Simulation summary

## WNi6Zn [P4/mmm], +2% biaxial strain in the (001) plane
r2SCAN+rVV10 results
atomic volume: 11 A^3/atom

## Hf2NbCN2 [Imm2]
DFT (r2SCAN) results
atomic volume: 12 A^3/atom